Calculated properties

Task: estimate the r2SCAN with HSE06 band edges result for diamond(110) covered by ScNiGa₂ (remark: this method failed its lab check).
Answer: φ_Bn 4.09 eV and φ_Bp 1.20 eV

Q: What does r2SCAN+rVV10 give for a Pm3̄m SrTl(110)/P6₃/mmc SrAgP(101̄0) junction?
A: The shortest interatomic distance across the interface is 2.72 Å and the interface dipole (ID) is -0.28 eV.

Q: What does r2SCAN+rVV10 with HSE06 band edges give for a film of Pd(001) on MgGa₂O₄(001)?
A: The φ_Bn is 1.90 eV.

Q: What does r2SCAN+rVV10 give for Fm-3m HfO2(110) on Im-3m Mo(110) (remark: an idealized interface; this method failed its lab check)?
A: The clamped-ion inverse interface capacitance is -1.2 m²/F and the EOT increase with ions held fixed is -0.4 Å.

Q: What does r2SCAN+rVV10 give for an I4/mmm ZrAl₃(001)/Pa3̄ ZnSe₂(100) junction (remark: this method failed a lab check: work of separation)?
A: The interface separation energy is 2.09 J/m^2.

Q: What does r2SCAN+rVV10 with HSE06 band edges give for P-6m2 NbN(10-10) on P63/mmc Na3Sb(0001) (remark: this method failed a lab check: a barrier's change between two metals on one substrate)?
A: The φ_Bn is 0.89 eV and the φ_Bp is 0.00 eV.

Q: What does DFT (r2SCAN) give for Ge(001) covered by NiSb₂?
A: The specific interfacial energy is 0.66 J/m^2.

Task: estimate the r2SCAN with HSE06 band edges result for 6H-SiC(0001̄) covered by Pt₅Ga₃ (remark: this method failed its lab check).
Answer: φ_Bn 0.88 eV and φ_Bp 2.03 eV

Task: estimate the r2SCAN+rVV10 result for a Fddd RuAl₂(101)/I4₁/amd TiO₂(101) junction.
Answer: interface separation energy 1.30 J/m^2, shortest interatomic distance across the interface 1.81 Å and interface dipole (ID) -0.48 eV

Task: estimate the hybrid DFT (HSE06) result for Cl as an interstitial at the interface of MoSi2(110) on Si(001) (1.12×10¹⁴ per cm²) (remark: another sort of site lies lower; an idealized interface; the same calculation in r2SCAN failed its lab check).
Answer: electron barrier height 0.90 eV and p-type Schottky barrier height 0.25 eV

Task: estimate the r2SCAN with HSE06 band edges result for Si(111) covered by ReSi, with Er segregation (remark: this method failed its lab check; 4f levels left out).
Answer: φ_Bn 0.26 eV and φ_Bp 0.86 eV

Task: estimate the r2SCAN with HSE06 band edges result for TiAl2 on Ga2AsP(001) (remark: this method failed its lab check).
Answer: φ_Bn 0.76 eV and φ_Bp 1.04 eV

Task: estimate the r2SCAN+rVV10 with HSE06 band edges result for Pnma YScO3(110) on R-3 MgTiO3(01-12).
Answer: hole barrier from YScO₃ into MgTiO₃ 0.70 eV and electron barrier from MgTiO₃ into YScO₃ 1.74 eV

Q: What does DFT (r2SCAN) give for InP(110) covered by Cu?
A: The specific interfacial energy is 1.02 J/m^2.

Task: estimate the r2SCAN+rVV10 with HSE06 band edges result for Immm CsO(011) on F-43m SiGe(110).
Answer: hole barrier from CsO into SiGe -0.69 eV and electron barrier from SiGe into CsO 1.53 eV

Q: What does DFT (r2SCAN) give for the In₀.₅Al₀.₅As/In₀.₅Ga₀.₅As(001) heterojunction with an interfacial F interstitial (sheet concentration of 1.44×10¹⁴ atoms/cm²)?
A: The E(solute at interface) − E(solute in bulk In₀.₅Ga₀.₅As) is -0.68 eV, the E(solute at interface) − E(solute in bulk In₀.₅Al₀.₅As) is -0.06 eV and the ΔE for solute transfer (bulk In₀.₅Ga₀.₅As → bulk In₀.₅Al₀.₅As) is -0.62 eV.